Calculations on a 2D slab of PtSSe [R-3m, no. 166] (4 monolayers) with DFT-LDA yield an EA of 5.4 eV.

With DFT-LDA, we obtain for Co2Pt2NiAl5 [Amm2] a magnetization M of 0.0 μ_B/atom.

Calculations on the YNi4P2 (0 0 1) surface [P4_2/mnm, no. 136] (3.6-Å-thick slab) with r2SCAN meta-GGA yield a surface energy σ of 1.8 J/m2.

With DFT (PBEsol), we obtain for the Fe2Co2Al (0001) surface [R-3m, no. 166] (4.1-Å-thick slab) an electron work function of 4.0 eV.

With DFT-LDA, we obtain for TiSi5C6 [R3, no. 146] a calculated maximum bandgap in the neighbourhood of the Fermi energy of 1.519 eV and a calculated energy separation between the highest filled and lowest empty states of 1.519 eV.

Calculations on CaCu2Si [R-3m] with DFT (PBEsol) yield an average DOS within approximately ±0.2 eV of the Fermi level of 0.341 states/eV per atom and an average Fermi velocity of 6.871 10⁵ m/s.

Calculations on a substitutional platinum impurity at the iron site (Pt_Fe) (next to 3 Fe and 5 Si) in Fe11Si5 [Pm-3m, no. 221] (1 out of 22) with OFR2 (remark: doubtful: it includes the strain energy of another functional's geometry) yield a substitutional energy of 0.6 eV.

With r2SCAN meta-GGA, we obtain for Li2MnI5 [Cm, no. 8] a lattice parameter a of 11.34 Å, a b-axis length of 9.213 Å and a c-axis length of 6.825 Å.

Calculations on Sn2Ge5 [P-1, no. 2] with r²SCAN+SOC yield an average DOS within approximately ±0.4 eV of the Fermi level of 0.057 states/eV per atom.

Calculations on a substitutional germanium impurity at the arsenic site (Ge_As) in a sheet of AsP (x_Ge = 25%) with SOGGA (remark: doubtful) yield an electron work function of 4.9 eV.

With r²SCAN+rVV10, we obtain for the (11-20) surface of BaLaNO [R3m] (11.3 Å film) a surface energy σ of 1.0 J/m2.

Calculations on the Co2Ni7 (11-20) surface [P-31m, no. 162] (4.2-Å-thick slab) with HSE12 (remark: doubtful: it includes the strain energy of another functional's geometry) yield a surface energy σ of 1.7 J/m2.

With DFT (PBEsol), we obtain for a thin film exposing the (100) face of ordered Mg0.25Zn0.75O (film thickness ~11 Å) a lattice parameter a of 4.252 Å, a b-axis length of 8.512 Å, a mean nearest-neighbour distance of 2.109 Å and a distance between the outermost atomic planes of 8.565 Å.

With r²SCAN+SOC, we obtain for a neutral antimony monovacancy (V_Sb) in Sc4SbS2 [P2_1/m, no. 11] (28-atom supercell) an average DOS within approximately ±0.4 eV of the Fermi level of 0.631 states/eV per atom.

With DFT (PBEsol), we obtain for a substitutional cadmium impurity at the indium site (Cd_In) in ordered PdIn0.5Ga0.5 [P6_3/mmc, no. 194] (1 out of 8) (remark: doubtful) a substitutional energy of 0.5 eV.

With r2SCAN meta-GGA, we obtain for a substitutional cadmium impurity at the gold site (Cd_Au) (6-fold site) in Ca2Au9Sn [C2/m, no. 12] (1 out of 27) (remark: doubtful: the cells may differ in a second way, such as a distortion that only some of them made, so their differences needn't come from the stated change) a lattice parameter a of 9.886 Å, a b-axis length of 5.624 Å, a c-axis length of 9.521 Å, an average distance from the dopant site to its 6 nearest neighbors of 2.756 Å and a per-atom volume change ΔV/V0 of 1.204 %.

Calculations on a thin film exposing the (001) face of ZrAuAl2 (ca. 13 Å thick, in the ordered crystal's own setting, outermost Al sites occupied by Sn) with r2SCAN meta-GGA yield an average DOS within approximately ±0.2 eV of the Fermi level of 0.481 states/eV per atom.

Calculations on the ordered Sn0.25Si0.25Ge0.5 (1 1 0) surface [Imm2, no. 44] (hydrogen-terminated film, 3.9 Å thick) with DFT (PBEsol) yield an EA of 2.8 eV.

With r²SCAN+rVV10, we obtain for a neutral Mn interstitial in Cs2MnCl6 [Fm-3m] (36-atom cell) a net spin magnetization integrated over the cell of 19 μ_B and a maximum spin magnetic moment on a single atom of 4.168 μ_B.

Calculations on Cd3Zn3Te2S2Se2 [Cm, no. 8] with GW (G₀W₀@PBE) yield a calculated band gap of 1.0 eV.

Calculations on VMoB2 [Pmc2_1, no. 26] with DFT (PBEsol) yield a longitudinal acoustic velocity (polycrystalline average) of 8.986 km s⁻¹, a polycrystalline transverse sound velocity of 5.367 km s⁻¹ and a Debye characteristic temperature from elastic data of 833.6 K.

Calculations on the MnRuCoSn (1 1 0) surface [F-43m, no. 216] (4.3-Å-thick slab) with r2SCAN meta-GGA yield a magnetization M of 1.3 μ_B/atom.

Calculations on the Sc2GeN (11-20) surface [P6_3/mmc, no. 194] (8.0-Å-thick slab) with optPBE-vdW yield an electron work function of 3.3 eV.

Calculations on a substitutional nitrogen impurity at the oxygen site (N_O) (site 4 of 8) in NbWV2O8 [Cm, no. 8] (1 out of 24) with HSE03 yield a net spin magnetization integrated over the cell of 14 μ_B and a maximum spin magnetic moment on a single atom of 1.911 μ_B.